Computed values

According to DFT (PBEsol), NiMoO3 (R-3) has an average DOS within approximately ±0.2 eV of the Fermi level of 0.368 states/eV per atom, an electron spin polarization in an energy window around E_F of 32.21 % and a largest on-site spin moment of 1.089 Bohr magnetons.
At the DFT (r2SCAN) level, BaSrZr2O6 (Imm2) (+2% uniaxial strain along [100]) shows a CBM effective mass of 0.70 m_0.
At the RPA@r2SCAN level, Ni2 Pd1 Rh1 Sn2 (P4mm) shows an enthalpy of formation of -0.32 eV/atom.
According to DFT (r2SCAN), Ba1 Co2 Ge1 (P6_3/mmc) (at 3 GPa) has an average DOS within approximately ±0.2 eV of the Fermi level of 0.323 states/eV per atom, an electron spin polarization in an energy window around E_F of -17.17 % and a largest on-site spin moment of 1.736 Bohr magnetons.
According to DFT (PBEsol), Cu1 Np1 O1 P1 (P4/nmm) has a net magnetization of 0.76 μ_B/atom.
At the mBJ level, P4 Sn3 (P-43m) (ε_biax = +1.6% in the (111) plane, all other strains zero) shows a hole effective mass m_h* harmonically averaged over directions of 0.365 m_0 and a median optical excitation energy of 3.994 eV.
At the DFT (LDA) level, S1 Sb4 Te2 (R-3m) (remark: without LO-TO splitting) shows a highest optical phonon frequency at Γ of 204 cm^-1.
At the MACE-MPA-0 (machine-learned potential) level, As3 Ba5 (P6_3/mcm) (biaxially strained by +4.5% in the (0001) plane) shows an E_strained − E_unstrained of 26.28 meV/atom and a mean in-plane stress (negative in compression) of 2.249 GPa.
According to DFT (LDA), Ag1 Li2 P1 Se4 (I-42m) (remark: doubtful) has a CBM effective mass of 0.41 m_0.
According to HSE12, At1 Cd4 I7 (Cm) (remark: doubtful) has a CBM effective mass of 0.42 m_0.
At the DFT (PBEsol) level, Co1 Ge1 Mn1 (P6_3/mmc) shows an enthalpy of formation of -0.22 eV/atom.
According to DFT (r2SCAN), Li3VTe4 (P-43m) has a theoretical direct gap E_g,dir of 1.344 eV.
At the r2SCAN+D3(BJ) level, gallium(II) sulfide (P-3m1) shows a bulk modulus B of 38 GPa. When GaS (P63/mmc) is measured, the bulk modulus is 37 GPa.
According to MACE-MPA-0 (machine-learned potential), Nb7 Ti2 (C2/m) (at 2 GPa) has a shear modulus (VRH average) of 13.38 GPa, a VRH Young's modulus of 38.99 GPa, a Hill-averaged Poisson ratio of 0.456, an isotropic aggregate V_P of 4.646 km/s, a speed of sound (shear waves, polycrystal) of 1.315 km/s and a Debye temperature derived from elastic moduli of 171.1 K.
At the DFT (LDA) level, Cd1 Pb3 Se4 (Amm2) (remark: doubtful: it includes the strain energy of another functional's geometry) shows an enthalpy of formation of -0.42 eV/atom.
According to DFT (r2SCAN), In2O (Fd-3m) has a theoretical band-gap energy of 0.52 eV.
According to SevenNet-0 (machine-learned potential), Al1 Ga3 N1 P3 (Amm2) has a shear modulus (VRH average) of 30.46 GPa, a VRH Young's modulus of 80.84 GPa, a Hill-averaged Poisson ratio of 0.327, a calculated Vickers hardness (empirical relation) of 4.599 GPa, an isotropic aggregate V_P of 5.516 km/s and a speed of sound (shear waves, polycrystal) of 2.796 km/s.
According to DFT (LDA), zirconium monosulfide (P4/nmm) (ε_biax = +3% in the (110) plane, all other strains zero) has an average DOS within approximately ±0.2 eV of the Fermi level of 0.759 states/eV per atom and a mean carrier speed at the Fermi energy of 4.232 10⁵ m/s.
According to DFT (r2SCAN), Ru5 Si4 Zr1 (P4/mmm) has a cell parameter a of 2.943 Å, a cell parameter along the c axis of 15.38 Å, a density of 8.835 g cm⁻³, an avg. NN distance r_NN of 2.526 Å, a minimum first-shell distance around Zr of 2.861 Å and a maximum first-shell Zr–neighbour separation r_max of 3.265 Å.
At the PBEsol+D3(BJ) level, Br5 Cl1 Ga2 (Pm) shows a CBM effective mass of 0.74 m_0.
At the DFT (PBEsol) level, Sr2AuSbO6 (C2/m) shows a bulk modulus B of 116 GPa.
At the TASK level, Na1 O2 Tb1 (Imma) shows a largest on-site spin moment of 5.870 Bohr magnetons.
According to DFT (r2SCAN), Cu2 Ga2 La1 (P4/nmm) (remark: without LO-TO splitting) has a highest optical phonon frequency at Γ of 203 cm^-1.
At the SCAN level, MgNi2Al (P4/mmm) shows a theoretical band-gap energy of 0.00 eV.
According to DFT (r2SCAN), In4Al3As4P3 (R3m) has a theoretical band-gap energy of 0.93 eV.
According to PBE0, chalcopyrite silver indium diselenide (I-42d) (ε_biax = +1% in the (110) plane, all other strains zero) has a theoretical band-gap energy of 1.55 eV. In experiments on unstrained AgInSe2 (chalcopyrite, I-42d), the band gap is 1.24 eV (direct).
At the DFT (PBEsol) level, Al1 Ga1 Ta4 (Cmmm) shows a theoretical band-gap energy of 0.00 eV.
According to DFT (PBEsol), F3 In1 K1 (R3) has a shear modulus (VRH average) of 9.24 GPa, a VRH Young's modulus of 24.98 GPa, a stiffness matrix element C11 of 54.61 GPa, a stiffness matrix element C12 of 34.09 GPa and a stiffness matrix element C13 of 23.35 GPa.
At the MEAM (force field) level, Mn1 Ni4 (I4/m) shows a bulk modulus B of 184 GPa.
At the DFT (PBEsol) level, wolframite indium tantalate (-3% axial strain along [100] at fixed cross-section) shows an E_strained − E_unstrained of 9.469 meV/atom and a uniaxial normal stress (compression negative) of -7.958 GPa.
According to DFT (LDA), chromium monosulfide (P6_3/mmc) (remark: not the ground state; doubtful: it relaxed to a cell whose proportions differ from the given one's by over 8%) has an average DOS within approximately ±0.2 eV of the Fermi level of 1.255 states/eV per atom, a mean carrier speed at the Fermi energy of 2.744 10⁵ m/s and a largest on-site spin moment of 0.000 Bohr magnetons. As measured, CrS (monoclinic, C2/c) has an ordered moment of 3.4 μB (for Cr, neutron diffraction).
At the hybrid DFT (HSE06) level, Ag3 Cd2 Cu1 Ge2 S2 Te6 (P1) (at 2 GPa) shows a cell parameter a of 7.389 Å, a unit-cell parameter b of 7.437 Å, a cell parameter along the c axis of 8.518 Å, a density of 5.931 g cm⁻³, an avg. NN distance r_NN of 2.466 Å and a minimum first-shell distance around Cd of 2.605 Å.